DFT results

Mg6Cd2SeS7 (space group I4/mmm) | Boltzmann equation in r²SCAN | ratio of the largest to the smallest principal lattice thermal conductivity at room temperature calculated with r2SCAN 1.1 | lattice thermal conductivity along the least conductive direction at room temperature (r2SCAN) 4.16 W/mK | average frequency-normalised phonon broadening at room temperature at the r2SCAN level 3.4 % | average κ_L at room temperature (BTE, r2SCAN) 4.33 W/mK
barium germanate (space group No. 185), temperature: 300 | Boltzmann equation in r²SCAN | ratio of the largest to the smallest principal lattice thermal conductivity at room temperature calculated with r2SCAN 7.1 | average frequency-normalised phonon broadening at room temperature at the r2SCAN level 2.5 % | Wigner coherence term as a fraction of the total lattice thermal conductivity at room temperature (r2SCAN, Boltzmann transport) 7.71 %